With HSE06, we obtain for an ordinary carbon-carbon bond near the boundary between SiO2 and the polar faces of the 4H polytype of SiC (model 4) (1.1 Å into the 4H-SiC from interface 1, the Si face, (0001), of 4H-SiC against SiO2, at a site bonded to 1 C + 3 Si) (remark: one site in one model) a shortest distance across the site, C-C (charge state 0) of 1.64 Å.